## LaNiAl (C2/m)
LAK results
remark: doubtful: it includes the strain energy of another functional's geometry
ΔH$_f$: -0.5 eV/atom

## Sn4TiS4Se6 (P3m1), +2.25% biaxial strain in the (0001) plane
r2SCAN+rVV10 results
strain energy: 10.58 meV atom⁻¹
mean biaxial stress (tension positive): 2.994 GPa